{"compound": "HfO2", "system": "recoiling Hf atom, monoclinic baddeleyite structure, axes a < b < c, β = 99°, bonded to 7 O, 192-atom cell at 0 K, kicked about 3° off [010], 38° from pointing at a bonded neighbour, on a line that passes 1.3 Å from the O atom 1.6 Å ahead, one trajectory after a recoil of 42.8 eV", "method": "r2SCAN molecular dynamics", "recoil atom kinetic energy after 92.12 fs [eV]": 2.15, "recoil atom kinetic energy after 137.05 fs [eV]": 0.70, "recoil atom kinetic energy after 207.14 fs [eV]": 0.26, "recoil atom kinetic energy after 311.03 fs [eV]": 0.13, "recoil atom kinetic energy after 465.94 fs [eV]": 0.04}
{"compound": "Rh", "space_group": "Fm-3m", "system": "interstitial N paired with Al substituting for Rh, 108-site supercell, pair separation 4.27 Å, 1 common host neighbor, N coordinated by 6 Rh", "method": "r²SCAN", "d_min(N-Rh) [Å]": 2.00}
{"compound": "the aqueous conversion of [Pb(C3H4N2)2(H2O)4]²⁺ (distorted pentagonal pyramidal, singlet, ligand bound by 2 ring N, protonated at ring N ×2) to [Pb(C3H4N2)2(H2O)2]²⁺ (seesaw, singlet, ligand bound by 2 ring N, protonated at ring N ×2)", "system": "balanced by liquid water; ligand, in any protonation state: pyrazole", "method": "PBE0-D3(BJ)/SMD//B3LYP-D4 with no outer waters", "remark": "not checked against measurements", "ΔG°(25 °C) [kJ/mol]": -15.3}
{"compound": "insertion channel of the gas-phase SiF2 + SiF4 reaction leading to SiF3SiF3", "method": "transition-state theory with Eckart tunneling on PW6B95-D3(BJ)//ωB97X-D3(BJ)", "remark": "the same calculation in ωB97M-V missed its lab check on rates; may be far slower at low pressure", "base-10 logarithm of the limiting high-pressure rate constant k∞ in cm³ molecule⁻¹ s⁻¹ at 100 °C": -24.6, "base-10 logarithm of the limiting high-pressure rate constant k∞ in cm³ molecule⁻¹ s⁻¹ at 200 °C": -22.3, "base-10 logarithm of the limiting high-pressure rate constant k∞ in cm³ molecule⁻¹ s⁻¹ at 300 °C": -20.8, "base-10 logarithm of the limiting high-pressure rate constant k∞ in cm³ molecule⁻¹ s⁻¹ at 400 °C": -19.7}
{"compound": "amorphous InGaZnO_x (In/Ga/Zn molar ratio 2/1/3)", "system": "Zn atom (bonded to 4 O; 2.73 Å from the defect) at interstitial H (charge -1; as H on metal; nearest metals Zn at 1.7 Å, In at 1.8 Å, Zn at 2.7 Å, Zn at 2.8 Å and Zn at 3.0 Å)", "method": "r²SCAN", "remark": "not checked against measurements; a learned potential made the glass; usually not the lowest form at this charge; includes a lasting rearrangement of the glass; without the cell's charged background, about 0.2 eV higher per unit of positive charge; with the core hole its sign may differ", "initial-state Zn 1s core-level shift (CLS) from the mean Zn binding energy in the defect-free film [eV]": 0.16, "Zn 1s binding energy shift in the initial-state approximation, relative to the same atom without the defect [eV]": -0.07}
{"compound": "ferroelectric LiTaO3", "space_group": "R3c", "system": "Ag on Ta's site, with the pure elements as reservoirs", "method": "HSE06", "remark": "a hybrid suits this metal reservoir poorly; not checked against measurements", "E_form (EF at midgap) [eV]": 12.44, "most stable charge state with the Fermi level at midgap [e]": -3, "defect formation energy at the valence band maximum (q = +4) [eV]": 9.99, "defect formation energy at the valence band maximum (q = +3) [eV]": 10.93, "defect formation energy at the valence band maximum (q = 0) [eV]": 14.64, "defect formation energy at the valence band maximum (q = -1) [eV]": 16.27}
{"compound": "amorphous InGaZnO_x (In/Ga/Zn molar ratio 3/1/1)", "system": "Zn atom (bonded to 4 O; to 5 O without the defect; 3.97 Å from the defect) at an O vacancy holding two H (charge +2; as one H on metal and a hydroxyl; the missing O was bonded to 2 In and 1 Ga; nearest metals Ga at 1.7 Å, In at 2.3 Å, In at 2.9 Å, In at 3.3 Å and Zn at 3.4 Å)", "method": "r²SCAN", "remark": "not checked against measurements; a learned potential made the glass; includes a lasting rearrangement of the glass; without the cell's charged background, about 0.2 eV higher per unit of positive charge; with the core hole its sign may differ", "initial-state Zn 1s core-level shift (CLS) from the mean Zn binding energy in the defect-free film [eV]": -0.21, "Zn 1s binding energy shift in the initial-state approximation, relative to the same atom without the defect [eV]": 0.14}
{"compound": "Al3Ti", "space_group": "I4/mmm", "system": "free-standing 1.83 nm thick (112) film, D022 structure, 8 atomic layers, 300 K, current along [11-1]", "method": "PBEsol on rescaled r2SCAN geometries", "remark": "not checked against measurements; functionals differ widely on its moments", "ballistic Landauer conductance per unit width at μ − EF = -0.2 eV [G₀/nm]": 10.7, "ballistic Landauer conductance per unit width at μ − EF = -0.1 eV [G₀/nm]": 8.92, "ballistic Landauer conductance per unit width at μ − EF = +0.1 eV [G₀/nm]": 8.79, "ballistic Landauer conductance per unit width at μ − EF = +0.2 eV [G₀/nm]": 8.21}
{"compound": "SiH2I2* → SiH2I* + I* on Si-terminated TaSi2(10-12) with 11.8 Si/nm² preadsorbed", "system": "supercell area of 1.53 nm²", "method": "RPBE//rev-vdW-DF2", "remark": "it binds differently on the clean surface", "ΔETS relative to the clean surface (gas-phase reference for both) [eV]": 0.91}
{"compound": "MgCp2 adsorbed on W(110), with half a layer of O in threefold hollows (2×1)", "system": "undissociated, 0.88 molecules/nm²", "method": "rev-vdW-DF2", "remark": "partly dissociated, with a bond stretched by over 18%", "shortest C-W bond length between adsorbate and surface [Å]": 2.39}
{"compound": "β-Ga2O3 (C2/m) with Bi on 8.33% of the Ga sites (3.2×10²¹ cm⁻³)", "system": "periodic array of neutral dopants, site beside 6 O, at the undoped r2SCAN lattice", "method": "r²SCAN", "remark": "not checked against measurements", "⟨Δa/a⟩ expected on full cell relaxation [%]": 1.648, "relaxed-cell strain along a [%]": 1.161, "lattice strain along b if the cell were freed [%]": 2.481, "strain along a×b on full cell relaxation [%]": 1.302, "linear lattice dilation per unit dopant density [Å3]": 5.19, "theoretical energy gap change attributable purely to doping-induced lattice strain [eV]": -0.396}
{"compound": "monoclinic Ga2O3", "system": "Ca_Ga defect, charge +1, spin 1, on the Ga site with 6 O at a mean 2.00 Å, about C1 symmetry, nucleus: O with 2 Ga at 1.88 Å and 1 Ca at 2.24 Å, 3.45 Å from the atom with the most spin", "method": "HSE06", "¹⁷O principal hyperfine coupling constant (smallest in magnitude) [MHz]": 4.71, "intermediate-magnitude principal value of the ¹⁷O hyperfine tensor [MHz]": 5.48, "largest-magnitude principal value of the ¹⁷O hyperfine tensor [MHz]": -131, "core-polarization contribution to the ¹⁷O isotropic hyperfine coupling constant [MHz]": 38.6}
{"compound": "amorphous Ga-Zn oxide (Ga:Zn = 1:2)", "system": "Ga atom (bonded to 4 O; to 5 O without the defect; 3.43 Å from the defect) at an O vacancy holding one H (charge -1; as H on metal; the missing O was bonded to 1 Ga and 2 Zn; nearest metals Zn at 1.3 Å, Zn at 2.0 Å, Ga at 2.7 Å, Ga at 3.2 Å and Ga at 3.4 Å)", "method": "r²SCAN", "remark": "not checked against measurements; a learned potential made the glass; metals trap two of the electrons, and in HSE06 such forms are almost never as stable as charge +1; without the cell's charged background, about 0.2 eV higher per unit of positive charge; with the core hole its sign may differ", "initial-state Ga 1s core-level shift (CLS) from the mean Ga binding energy in the defect-free film [eV]": -0.07, "Ga 1s binding energy shift in the initial-state approximation, relative to the same atom without the defect [eV]": -0.13}
{"compound": "gas-phase ion-pair formation e⁻ + RuH(hfac)(CO)2 → RuH(hfac)(CO)⁻ + CO⁺ + e⁻", "system": "hfac: hexafluoroacetylacetonato", "method": "B2GP-PLYP-D3(BJ)//ωB97X-D3(BJ)", "remark": "not checked against measurements", "thermochemical threshold at 0 K [eV]": 14.00}
{"compound": "thermal ALD of Pt on Pt(111) from Pt(CH3)3Cp, then N2O", "system": "doses: 10 Pa for 2 s then 100 Pa for 10 s, with 5 s purges", "method": "a mean-field microkinetic model on optB88-vdW//rev-vdW-DF2 (worse than guessing on published processes)", "remark": "this model missed its lab check; the precursor already loosens a ligand as it lands; the model has no sink for the precursor's carbon, so any that stays limits growth; self-limited growth, with solid C favoured; not yet steady", "net growth per cycle (GPC) of Pt at 200 °C [atoms/nm²]": 0.24}
{"compound": "complex-formation step [Pd(C2H3O2)(H2O)3]⁺ + C2H3O2⁻ → [Pd(C2H3O2)2(H2O)2] + H2O in aqueous medium", "system": "ligand, in any protonation state: acetate", "method": "r2SCAN-D4/SMD//B3LYP-D4 with 12 explicit outer waters", "remark": "the same calculation in ωB97M-V/SMD missed its lab check; the method's mean absolute error on like measurements is 2.9 log units", "base-10 logarithm of the binding constant K at 25 °C": 0.4}
{"compound": "S-substituted tetragonal MoSi2(110) (one Mo site, 4.6 Å below the Mo/Si-terminated surface)", "system": "optimized geometry has S off its nominal site", "method": "r2SCAN+rVV10 on rescaled rev-vdW-DF2 geometries", "remark": "the same calculation in rev-vdW-DF2 missed its lab check on pure metals", "reaction energy for substituting S for Mo, consuming H2S(g) and releasing H2(g) and Mo(s) [eV]": 5.45}
{"compound": "NH2/NH-terminated a-Si3N4 (4.3 NH2 nm⁻², 4.3 NH nm⁻²)", "system": "etch step (*N)2(*NH)SiF + HF(g) + H2O(g) → (*N)(*NH)SiF2 + *NH + H2O(g) (HF breaking the Si-N back bond (to *N), with H2O as the proton's relay), at the silicon atom that originally has one 1.61 Å Si-F bond and 1.70, 1.78 and 1.82 Å Si-N bonds, losing the 1.78 Å bond, 1.16 nm² per cell", "method": "HSE06-D3(BJ)//r2SCAN+rVV10", "remark": "not checked against measurements; one patch of a glass that a learned potential made; one site of one small amorphous model; the surface is metastable, as it has a lower form", "coadsorption energy E_coads of both reactant molecules (negative = bound) [eV]": -1.60}
{"compound": "wurtzite GaN", "space_group": "P63mc", "system": "Fe on Ga's site next to interstitial N, charge 0, spin 2, about Cs symmetry, nucleus: N with 3 Ga at 1.92 to 1.95 Å and 1 Fe at 1.99 Å, 1.99 Å from the atom with the most spin, mean of 2 alike", "method": "DD-PBE0 on HSE06 geometries", "a_iso(¹⁴N) [MHz]": 5.03, "¹⁴N dipolar HFCC A_dip (A∥ = A_iso + 2A_dip) [MHz]": 0.92, "¹⁴N nuclear quadrupole coupling constant [MHz]": -0.67, "Voronoi spin population of the atom [electrons]": 0.118}
{"compound": "quartz (SiO2)", "space_group": "P3_221", "system": "Ga_Si–Li_i center, charge +1, spin 1/2, about C1 symmetry, nucleus: Si with 4 O at 1.59 to 1.70 Å, 1.7 Å from the atom with the most spin", "method": "DD-PBE0 on HSE06 geometries", "remark": "HSE06, which gave the structure, may spread the hole too far; the isotropic part lacks core polarization", "²⁹Si isotropic hyperfine coupling constant [MHz]": 31.1, "anisotropic HF interaction constant b for ²⁹Si (defined by A∥ = a + 2b) [MHz]": 0.69}
{"compound": "ZrBr2 adsorbate on D0₂₃-type ZrAl3(110), Al termination", "method": "rev-vdW-DF2", "adsorbate net charge from Bader charge analysis [e]": -0.05, "adsorbate-induced work function change, one adsorbate per 1.47 nm² [eV]": 0.26, "largest harmonic frequency of the adsorbed species [cm^-1]": 247}
{"compound": "the gas-phase protolysis Ni(CH2CHCH2)Cp + CH3C(O)OH → Ni(CH2CHCH2)(CH3C(O)O) + CpH", "method": "ωB97M-V//ωB97X-D3(BJ)", "remark": "this method missed its lab check on activation energies; part of the path wasn't followed, so the barrier may be higher", "Δ‡H at 298 K (singlet PES, referenced to separated reactants) [kJ/mol]": 62.1}
{"compound": "the reaction Ru(C2H5)Cp(CO)2* → Ru(C2H5)(CO)2* + (Cp)* on Ru(10-15) precovered with 4.1 C2H5 per nm²", "system": "1.69 nm² cell", "method": "harmonic transition-state theory on RPBE//rev-vdW-DF2", "remark": "the barrier may be far too high, as the path may not begin at the reactant's lowest pose; the saddle has no imaginary mode on a rigid slab; DFT didn't follow the whole path; may be too fast, as any rise to the separated fragments isn't counted; the reactant is unbound in this method, so this means little", "lg(k_fwd/s⁻¹) at 200 °C": -1.7, "lg(k_fwd/s⁻¹) at 300 °C": 0.9, "lg(k_fwd/s⁻¹) at 400 °C": 2.8}
{"compound": "orthorhombic (Pca2_1) Hf0.5Zr0.5O2(001) ferroelectric capacitor with O-terminated RuO2(100) electrodes at zero bias", "system": "8 cation planes thick, ordered alloy, rutile RuO2 strained to fit the film, abrupt single-domain model, polarization counted from cubic fluorite, with 1/2 O removed and 1/2 F added for each outermost cation at its top interface", "method": "TASK on r2SCAN+rVV10 geometries", "remark": "not checked against measurements; an electrode reconstructed; sensitive to spin; such voltages were far off in lab checks, mostly with the wrong sign", "(φn^top − φn^bottom)/e at zero displacement field [V]": -0.20}
{"compound": "a-GaZnO (Ga:Zn = 5:1)", "system": "O atom (neighbours Ga at 1.77 Å (which has 4 O), Ga at 1.78 Å (4 O); 2.84 Å from the defect) at an O vacancy (charge +2; the missing O was bonded to 3 Ga; nearest metals Ga at 2.2 Å, Ga at 2.4 Å, Ga at 2.5 Å, Ga at 2.5 Å and Ga at 2.8 Å)", "method": "LAK on r2SCAN geometries", "remark": "such values missed their lab check; a learned potential made the glass; includes a lasting rearrangement of the glass; the sign means little, as η is near 1", "¹⁷O NMR quadrupolar coupling parameter C_Q [MHz]": 4.29, "quadrupolar asymmetry": 0.95}
{"compound": "gaseous Cr(CO)6", "system": "name: hexacarbonylchromium", "method": "r2SCAN-D4//ωB97X-D3(BJ)", "adiabatic electron affinity (AEA) [eV]": 0.81}
{"compound": "amorphous Ga-Zn oxide (Ga:Zn = 2:1)", "system": "O atom (of a hydroxyl; neighbours Ga at 1.84 Å (which has 4 O), Ga at 1.92 Å (5 O); H at 0.993 Å; 0.99 Å from the defect) at interstitial H (charge +1; as a hydroxyl; nearest metals Ga at 2.3 Å, Ga at 2.4 Å, Ga at 2.6 Å, Ga at 3.3 Å and Ga at 3.3 Å)", "method": "HSE06 ΔSCF on r2SCAN geometries", "remark": "a learned potential made the glass; without the cell's charged background, about 0.2 eV higher per unit of positive charge", "ΔEB(O 1s) with respect to the pristine-film O average [eV]": 1.24}
{"compound": "SiHF* → SiH* + F* on Si-terminated HfSi(210) (b < c < a)", "method": "harmonic transition-state theory on RPBE//rev-vdW-DF2", "lg(k_fwd/s⁻¹) at 200 °C": 11.8, "lg(k_fwd/s⁻¹) at 300 °C": 12.0, "lg(k_fwd/s⁻¹) at 400 °C": 12.1, "log10 kb (s⁻¹ per site, unit coverages) at 300 °C": 9.1}
{"compound": "bare Mo(110)", "system": "C atom (in C10H9Ni; bonded to H and 2 C, and to 3 Mo of the surface) of reacted NiCp2 (split into C10H9Ni (on Mo) and H (on Mo)), coverage 0.89 per nm²", "method": "r2SCAN ΔSCF on r2SCAN+rVV10 geometries", "remark": "not checked against measurements; other products may be lower", "shift in C 1s core ionisation energy (binding energy plus adsorbate-free surface work function) relative to carbon attached to 4 H in CH4 gas [eV]": -1.74, "initial-state C 1s binding energy shift (vs. C bound to 4 H in gaseous CH4, work function of the adsorbate-free surface added) [eV]": 2.58, "final-state (FS) term of the C 1s CLS (ref. C bound to 4 H in CH4 gas, adsorbate-free surface WF added) [eV]": -4.32}
{"compound": "corundum (Al2O3)", "system": "C_Al–Zn_Al center, q = +1, point group C1", "method": "PBEsol at r2SCAN's lattice", "average distance between the defect C atom and 3 neighboring O atoms [Å]": 1.301}
{"compound": "zinc-blende GaP", "space_group": "F-43m", "system": "Au on Ga's site, charge -1, spin 1/2, about Cs symmetry, nucleus: P with 4 Ga at 2.36 to 2.38 Å, 3.85 Å from the atom with the most spin, mean of 2 alike", "method": "HSE06", "remark": "the isotropic part lacks core polarization", "³¹P HFC Axx (principal value of smallest magnitude) [MHz]": 24.8, "³¹P hyperfine parameter Ayy (principal value of intermediate magnitude) [MHz]": 25.5, "³¹P HFC Azz (principal value of largest magnitude) [MHz]": 63.4}
{"compound": "Ta4N3", "space_group": "I4/mmm", "system": "iron hopping between interstitial positions, NaCl-derived structure with ordered structural vacancies", "method": "r²SCAN", "QB(Fe, TS) from Bader charge analysis [e]": -0.07, "μ(Fe) at the transition state [Bohr magnetons]": 0, "V_rel (saddle point) [Å3]": 18.8, "d_min(Fe-N) at the TS [Å]": 1.83, "d_min(Fe-Ta) at the TS [Å]": 2.06}